half-Heusler LiInSn / r2SCAN+rVV10 / formation enthalpy -0.3 eV per atom
Mg3 N4 Ta2 (space group P2<sub>1</sub>/m), no spin / DFT (r2SCAN) / formation enthalpy -1.2 eV per atom
ZnBe2Se3 (space group Cc) / r2SCAN+rVV10 / formation enthalpy -0.9 eV per atom
Pr7 Pt3 (space group P6<sub>3</sub>mc) / DFT (r2SCAN) / formation enthalpy -0.8 eV per atom
As4 Mg1 Ni5 (space group C2/m) / r2SCAN+rVV10 / formation enthalpy -0.3 eV per atom
In1 Mg1 N3 Si1 (space group Cc) / DFT (r2SCAN) / formation enthalpy -0.9 eV per atom
N3 Nb1 Sn1 Sr1 (space group P2<sub>1</sub>/c) / r2SCAN+rVV10 / formation enthalpy -1.0 eV per atom
As1 Ge1 P1 Zn1 (space group I2<sub>1</sub>2<sub>1</sub>2<sub>1</sub>) / r2SCAN+rVV10 / formation enthalpy -0.2 eV per atom
Cu1 Ni2 Si2 (space group P2<sub>1</sub>/m) / DFT (r2SCAN) / formation enthalpy -0.3 eV per atom
Ge3 Hf1 (space group P-3m1) / DFT (r2SCAN) / formation enthalpy 0.0 eV per atom
Fe2Ru4AlGe (space group R-3m) / DFT (r2SCAN) / formation enthalpy -0.3 eV per atom
BaTi3Ga5 (space group Pmm2) / DFT (r2SCAN) / formation enthalpy -0.5 eV per atom
TiCrSi2 (space group Pnma) / DFT (r2SCAN) / formation enthalpy -0.5 eV per atom
Na4 O5 W1 (space group P-1) / DFT (r2SCAN) / formation enthalpy -2.2 eV per atom
B2 MnNi (space group Pm-3m) / DFT (r2SCAN) / formation enthalpy -0.3 eV per atom
Cr2 O4 Si1 (space group Fddd) / DFT (r2SCAN) / formation enthalpy -2.3 eV per atom